wurtzite AlN(0001) sandwiched between short-circuited Ru(0001) electrodes (6 cation planes thick, hcp Ru strained to fit the film, abrupt single-domain model) was studied in RPBE on r2SCAN+rVV10 geometries (remark: the same calculation in r2SCAN+rVV10 missed its lab check; the film is so thin that its interfaces distort its middle; sensitive to the k-mesh; includes any change in the interface's bonding), where its electron barrier with polarization pointing away from the electrode minus that with it pointing toward the electrode equals -0.18 eV.
The point defect F_As in B3 aluminum arsenide (charge +2, F relaxed off the site, no free-carrier scattering, 1e20 defects/cm³) was studied in PBEsol (partly with r2SCAN force constants) + T-matrix and Boltzmann transport (remark: the same calculation in r2SCAN missed its lab check on dopants that give free carriers; the defect's scattering is probably a little low), where its avg. phonon-defect relaxation rate 1/τ_def (f = 0.5 THz) equals 0.12 ns⁻¹, its avg. phonon-defect relaxation rate 1/τ_def (f = 1 THz) equals 2.4 ns⁻¹, its avg. phonon-defect relaxation rate 1/τ_def (f = 1.5 THz) equals 19 ns⁻¹, its avg. phonon-defect relaxation rate 1/τ_def (f = 2 THz) equals 100 ns⁻¹, its avg. phonon-defect relaxation rate 1/τ_def (f = 3 THz) equals 110 ns⁻¹ and its avg. phonon-defect relaxation rate 1/τ_def (f = 4 THz) equals 120 ns⁻¹.
the elementary step CHCCHCC* → CHCC* + CHC* on IrAl(110) with mixed Al/Ir termination was studied in harmonic transition-state theory on RPBE//rev-vdW-DF2, where its log10(kf/s⁻¹) at 200 °C equals -10.5, its log10(kf/s⁻¹) at 300 °C equals -6.3, its log10(kf/s⁻¹) at 400 °C equals -3.4 and its log10(k_rev/s⁻¹) at 300 °C, per site at unit coverages equals 3.2.
A Ga atom (neighbours O at 1.82, 1.84, 1.85 and 1.89 Å; nearest metal Zn at 2.71 Å; 4.13 Å from the defect) at an O vacancy (charge +1; the missing O was bonded to 2 In, 1 Ga and 1 Zn; nearest metals Ga at 1.9 Å, Zn at 2.4 Å, In at 2.7 Å, In at 2.8 Å and Zn at 3.4 Å) in amorphous InGaZnO4 of low density (4.75 g/cm³) was studied in HSE06 on r2SCAN geometries (remark: not checked against measurements; a learned potential made the glass; this method's Ga and In couplings were 30 to 70% too small in two measured radicals; the isotropic part lacks core polarization; this form is never the stable one in HSE06), where its ⁶⁹Ga isotropic hyperfine coupling constant equals 42.2 MHz, its ⁶⁹Ga principal hyperfine coupling (smallest in magnitude) equals 39.6 MHz, its intermediate-magnitude ⁶⁹Ga A-tensor principal component equals 40.2 MHz and its principal ⁶⁹Ga hyperfine coupling constant of largest magnitude equals 46.8 MHz.
Within TASK on r2SCAN geometries, Al-doped InGaZnO4 (R3m, 6.25% of Ga sites, 7.7×10²⁰ cm⁻³) (crystal with Ga and Zn in separate layers, periodic array of neutral dopants, at the undoped r2SCAN lattice, no spin-orbit coupling) (remark: not checked against measurements) is found to have a number of free carriers each dopant contributes to the host bands of 0.00.
Within ωB97M-V//ωB97X-D3(BJ), the gas-phase oxidative addition RhCp(CO) + CH4 → RhH(CH3)Cp(CO) is found to have a quantum tunnelling correction factor at 100 °C from the Eckart model for the highest transition state of 1, a quantum tunnelling correction factor at 200 °C from the Eckart model for the highest transition state of 1, a quantum tunnelling correction factor at 300 °C from the Eckart model for the highest transition state of 1 and a quantum tunnelling correction factor at 400 °C from the Eckart model for the highest transition state of 1.
The etch step (*Si)3Si• + PF5(g) → (*Si)3SiF + PF4(g) (the dangling bond taking F from PF5) on hydrogen-terminated silicon (111) with one Si-H bond per top-layer atom (1.15 nm² cell) was studied in HSE06-D3(BJ)//r2SCAN+rVV10 (remark: its k-points omit Γ, so the gap may be too wide), where its lowest unoccupied orbital energy ε_LUMO of the slab relative to E_vac (post-step, any volatile product removed) equals -3.66 eV.
Within PBE0-D3(BJ) on r2SCAN+rVV10 geometries, one NO molecule in organosilicate glass (SiCOH) with CH3/Si = 2/3 (Si27C18O45H54 model) (at one cell's bottleneck, centred 1.74 Å from the nearest atom of the undisturbed glass, closest contact O to H 2.51 Å) (remark: not checked against measurements; the glass is a bond-switching model; the search can miss sites where the gas takes an electron or reacts; what the saddle joins is unconfirmed; a structure isn't fully relaxed; the top is approximate, as no saddle converged) is found to have a migration barrier from the lowest-energy site to the highest saddle point on the most favorable path through the glass of 0.11 eV.
HfCl4 adsorbed on a full inhibitor layer of (dimethylamino)trimethylsilane (bound by SiMe3(NMe2) + H* → SiC3H9* + C2H7N; 2.5 per nm²), less one molecule per cell, on amorphous Si2N2O with 1.7 NH2, 3.4 OH and 3.4 NH per nm² (1.18 nm² cell) was studied in r2SCAN+rVV10 (remark: not checked against measurements; one patch of a glass that a learned potential made; the slab has a lower form), where its non-dissociative adsorption energy (negative if bound) equals -1.13 eV.
(Mg + Ta)-doped rutile TiO2 (12-f.u. cell, Ti sites substituted with 2 Mg and 4 Ta) (lowest arrangement found, stress-free, space group Cmmm, the ideal rutile cell's axes a ≤ b, single domain at 0 K and fixed strain) was studied in r2SCAN+rVV10 with PBEsol's Born charges and ε∞ (remark: this method missed its lab check; undoped rutile TiO2 comes out much too soft), where its lowest principal static dielectric constant equals 101, its intermediate principal component of the diagonalized static dielectric tensor equals 104 and its largest principal static dielectric constant equals 145.
Within r2SCAN+rVV10, the reaction O-H* + Hf(NMe2)4 → O-Hf(NMe2)3* + HNMe2 (Hf(NMe2)4 = tetrakis(dimethylamido)hafnium) at a full inhibitor layer of hexafluoroacetylacetone (enol) (bound by Hhfac + OH* → C5HO2F6* + H2O; 2.5 per nm²) on amorphous HfO2 with 6.7 OH per nm² (1.19 nm² cell) (remark: not checked against measurements; a surface atom is drawn up, over an unknown barrier; an unconfirmed saddle; one patch of a glass that a learned potential made) is found to have a saddle-point energy relative to the isolated reactants of 1.41 eV, a ΔE‡ (from the adsorbed state) of 2.08 eV and a change in transition-state energy due to the inhibitor (inhibited − uninhibited, most favorable site on each) of 3.46 eV.
La on Hf's site in HfSiO4 (space group I41/amd) was studied in r2SCAN, where its Bader charge on La for defect charge state q = -1 equals 2.22 e.